Computed values

Sc<sub>4</sub>S<sub>2</sub>TeSeCl<sub>4</sub> (Cm, #8) / r2SCAN+D3(BJ) (remark: doubtful) / average electron effective mass 1.12 m_0
tin monocarbide (P6<sub>3</sub>mc, #186), -0.8% [11-20] uniaxial strain / r2SCAN / average electron effective mass 0.10 m_0
zinc orthosilicate phase II, -1% [001] uniaxial strain / PBEsol / average electron effective mass 0.33 m_0
Cs2AgBr7 (I4/mmm), on the lattice of Rb2AgBr7 / PBEsol / average electron effective mass 0.13 m_0
Ba<sub>2</sub>Sr<sub>4</sub>N<sub>3</sub>H<sub>3</sub> (C2/m, #12), biaxially strained by +1.5% in the (010) plane, cell otherwise fixed / HSE06 / average electron effective mass 0.60 m_0
strontium trisulfide (Aea2, #41), under biaxial strain of -2.4% in the (001) plane / vdW-DF3-opt1 / average electron effective mass 0.71 m_0
dialuminium titanium pentaoxide (Pnnm, #58) / r2SCAN / average electron effective mass 2.22 m_0
C<sub>6</sub>H<sub>5</sub>PO<sub>3</sub> (P2<sub>1</sub>/m, #11), 1 GPa / HSE06+D3 (remark: doubtful) / average electron effective mass 2.33 m_0